transition-state theory on RPBE with r2SCAN+rVV10's prefactor predicts that an individual Ru adatom on Cu(100) in the presence of 0.25 ML of coadsorbed S (remark: not checked against measurements; functionals disagree on its spin; the added element's arrangement is assumed) has a single-path hopping rate in the most favourable direction at 25 °C of 9.9e-10 s⁻¹, a single-path hopping rate in the most favourable direction at 100 °C of 2.3e-05 s⁻¹, a single-path hopping rate in the most favourable direction at 250 °C of 2.2 s⁻¹ and a single-path hopping rate in the most favourable direction at 400 °C of 1300 s⁻¹.

transition-state theory on r2SCAN+rVV10 gives a single Cu adatom on a coherently strained Pd bilayer on a substrate of Ru(0001) (remark: not checked against measurements; the added element's arrangement is assumed) a single-path hopping rate in the most favourable direction at 25 °C of 3.1e+10 s⁻¹ and a single-path hopping rate in the most favourable direction at 100 °C of 7.2e+10 s⁻¹.